Simulation summary

1. Pb3Sn2CdS6 (P4mm), at 0.5 GPa: PBEsol average volume per atom 24 A^3/atom
2. ZrTi2TaVN5 (Imm2), -3% uniaxial strain along [001]: PBE average volume per atom 10 A^3/atom